Formula & System & Theory & Remark & Result \\
\hline
polar orthorhombic (Pca21) HfO2 with uncompensated vacancies on 6.25% of the O sites & stress-free, Hf32O60 cell & HSE06 & not checked against measurements & lattice constant a 5.245 Å; lattice constant b 5.028 Å; lattice constant c 5.027 Å \\
TS structure for the gas-phase reaction between Al(CH₃)₃ and SiH(OSiH₃)₃ forming Al(Si(OSiH₃)₃)(CH₃)₂ with loss of CH₄ & singlet path; second reactant: a molecular model of a hydride; surface modeled: silica & ωB97X-D3(BJ) & - & H-C distance (forming bond) 1.50 Å; H-C Mayer bond order (forming bond) 0.34 \\
a regular In-O bond near the interface of amorphous HfO2 on amorphous In3GaZn2O8 & 2.3 Å into the amorphous In3GaZn2O8 from interface 1, total charge 0, reaction: among the atoms of In-O + HF, a step that breaks O-H and forms O-H & r2SCAN+rVV10 + transition-state theory with a kT/h prefactor & one path at one site in one model; a more direct path may be much lower; not checked against measurements & log10 of the zero-point-corrected forward rate per second (at 125 °C) -5.6; log10 of the zero-point-corrected forward rate per second (at 400 °C) 2.2; log10 of the zero-point-corrected reverse rate per second (at 125 °C) -0.4; log10 of the zero-point-corrected reverse rate per second (at 400 °C) 5.3 \\
α-quartz silica & silicon-site germanium, charge -1, spin 1/2, about C1 symmetry, nucleus: Si with 4 O at 1.60 to 1.64 Å, 2.97 Å from the atom with the most spin & HSE06 & a lower, rearranged state exists & net spin on the atom (in its Voronoi cell) 0.003 electrons; net s spin on the atom (in its PAW sphere) -0.001 electrons; net p spin on the atom (in its PAW sphere) -0.002 electrons \\